Bi₅Sb₂O₁₂ [C2/m] was studied in r2SCAN, where its atomic volume equals 16 Å³/atom.